Simulation summary

r2SCAN on HSE06 geometries run on monoclinic Ga₂O₃, sulfur atom occupying an oxygen lattice site adjacent to a beryllium atom occupying a gallium lattice site (S_O–Be_Ga), charge 0, spin 1/2, on the Ga site with 4 O at a mean 1.84 Å and the O site with 3 Ga at a mean 1.91 Å, about Cs symmetry, nucleus: O with 3 Ga at 1.84 to 1.95 Å, 2.89 Å from the atom with the most spin, mean of 2 alike (remark: this charge is never the stable one) finished: quadrupolar coupling constant χ of oxygen-17 = 5.03 MHz, integrated spin magnetization in the atom's Voronoi volume = 0.047 electrons
transition-state theory on RPBE with r2SCAN+rVV10's prefactor run on H monomer on Pt(100) (remark: the same calculation in r2SCAN+rVV10 missed its lab check on barriers) finished: site-to-site jump frequency per path along the easiest direction at 25 °C = 1.7e+10 s⁻¹, site-to-site jump frequency per path along the easiest direction at 100 °C = 7.5e+10 s⁻¹, site-to-site jump frequency per path along the easiest direction at 250 °C = 4.3e+11 s⁻¹, site-to-site jump frequency per path along the easiest direction at 400 °C = 1.1e+12 s⁻¹
r2SCAN on r2SCAN+rVV10 geometries run on Si₀.₅Ge₀.₅(100) with all dimers as OH–Si–Ge–H, alternating in orientation along the row, C atom (in C5H13AlO; bonded to 3 H and Al; one of 2 alike) of reacted AlMe2(OiPr) (turned into C5H14AlO2 (with OH from the slab, on Si)), coverage 0.82 per nm² (remark: one random arrangement of the alloy; other products may be lower) finished: Bader charge on C in the ground state = -0.70 e, net Bader charge of the core-ionized carbon atom, core-hole charge included = -1.34 e, adsorbate Bader electron gain in the core-hole state (overstates charge transfer) = 0.12, range of initial-state C 1s core-level shifts among like atoms (max − min) = 0.32 eV
HSE run on baddeleyite (O₂Zr), yttrium atom occupying a zirconium lattice site adjacent to a silicon atom occupying a zirconium lattice site (Y_Zr–Si_Zr), charge 0, spin 1/2, about C1 symmetry, nucleus: Zr with 7 O at 2.05 to 2.22 Å, 2.19 Å from the atom with the most spin (remark: a lower, rearranged state exists; the sign means little, as η is near 1) finished: quadrupolar coupling constant of ⁹¹Zr = -29.6 MHz, η_Q = 0.90
optB86b-vdW on r2SCAN geometries run on NTa (P6̄2m), ruthenium diffusion via vacancies, on Ta's site, paired with a vacancy of Ta (remark: the same calculation in r2SCAN missed its lab check; may not be converged with the cell's size) finished: Q at fixed vacancy concentration = 3.53 eV
rev-vdW-DF2 run on bond scission in adsorbed CCHCHC to give 2 CHC* on the Al/Ru-terminated surface of RuAl(110) (remark: not checked against measurements) finished: reaction energy with each species adsorbed separately = 0.33 eV
HSE06 on r2SCAN+rVV10 geometries run on vacancy-compensated Be-doped Pca2₁ ZrO₂, Be on 3.12% of cation sites and vacancies on 1.56% of O sites, (111) film at -2% biaxial strain, one quasi-random Zr31BeO63 cell, lowest unconstrained path found for polarization reversal in 32 formula units (remark: not checked against measurements; the path passes a structure below both polar states) finished: polarisation switching barrier = 14.7 meV per formula unit
ωB97M(2) with measured sublimation enthalpies run on reaction 1/2 [CoCl2]2(g) + 1/3 B2H6(g) → Co(s) + 2/3 BCl3(g) + H2(g) (remark: the same calculation in ωB97M-V missed its lab check) finished: ΔH(298 K) of reaction = -1.10 eV
r2SCAN with semicore states run on amorphous indium gallium zinc oxide with an atomic ratio of In:Ga:Zn = 2:3:1, In atom (bonded to 5 O at 2.05 to 2.24 Å), defect-free, quenched sample 4 (remark: such values missed their lab check, which had only other elements; a learned potential made the glass) finished: ¹¹⁵In quadrupolar coupling constant C_Q = 144 MHz
r²SCAN run on CuAu-type In₀.₅Ga₀.₅As, cadmium atom occupying a gallium lattice site (Cd_Ga), In and Ga in alternate (001) planes (the real alloy is mostly random), charge -1, atom: As with 1 Ga at 2.42 Å, 2 In at 2.59 Å and 1 Cd at 2.62 Å, 2.6 Å from the defect finished: ground-state Bader charge of As = -0.71 e, change in As Bader charge relative to the perfect crystal = -0.02 e
r2SCAN+rVV10 run on Mn cluster with 6 atoms on Al(111), lowest flat-lying form finished: shortest Mn-Mn distance in the cluster = 2.62 Å, shortest distance to a surface Al atom = 2.60 Å, Hirshfeld net spin population N↑ − N↓ of the cluster = 0.5 μ_B, adhesion energy relative to the free cluster frozen in its supported geometry (positive = bound) = 10.11 eV
r2SCAN+rVV10 run on a 2-atom Au cluster on monolayer MoSe2, lowest flat-lying form finished: shortest Au-Au distance in the cluster = 2.54 Å, shortest distance to a surface Se atom = 2.58 Å, cluster charge by Bader (QTAIM) partitioning = -0.08 e, Hirshfeld net spin population N↑ − N↓ of the cluster = 0.0 μ_B, adhesion energy relative to the free cluster frozen in its supported geometry (positive = bound) = 1.20 eV